DFT results

## NiBiRbBr₆ in P312, trigonal
r²SCAN+U+rVV10 results
formation energy: -1.00 eV/atom

## Ti₂ZrO in Cmmm, orthorhombic
r²SCAN results
interband ε2 (3 eV): 15
interband ε2 (5 eV): 7.1

## Sb4O5F2 in P21
r²SCAN+rVV10 results
electrons per atom (filled shells, F 2p): 5.6
band centre from the valence band top (filled shells, F 2p): -4.23 eV

## ULi₂K₂S₄ in C2/m, monoclinic
HSE results
calculated band gap: 2.67 eV

## Ir₃Ni₃Zr₂ in Pmmm, orthorhombic
r²SCAN results
plasma frequency: 4.25 eV
rms Fermi velocity: 4.60 ×10⁵ m/s
resistivity times mean free path: 13.7 ×10⁻¹⁶ Ω m²
lowest plasma frequency: 3.34 eV
highest plasma frequency: 4.82 eV
resistivity times mean free path along best axis: 10.8 ×10⁻¹⁶ Ω m²

## HgRb₂O₂ in I4/mmm, tetragonal
r²SCAN results
formation energy: -1.16 eV/atom

## La₅P₄F in I4, tetragonal
r²SCAN+rVV10 results
volume: 26.2 Å³/atom

## C14H10ClN3O4 in P-1
r²SCAN+rVV10 results
formation energy: -0.20 eV/atom

## AlGaCa₂ in P4/mmm, tetragonal
r²SCAN results
colour CIELAB (L*): 80
colour CIELAB (a*): 10
colour CIELAB (b*): -2
colour CIELAB (C*): 11

## Y3PdGa3Si2 in P-62m
r²SCAN results
permittivity at 633 nm (ε1): 5.4
permittivity at 633 nm (ε2): 23

## Ag₂RhMg₃ in P3̄m1, trigonal
r²SCAN results
states at the Fermi level per eV per atom of its element (Rh 4d): 0.41
states at the Fermi level per eV per atom of its element (Ag 4d): 0.028

## MgZr2 in I4/mmm
r²SCAN results
wavelength (dip in reflectance): 520 nm
reflectance (dip in reflectance): 56 %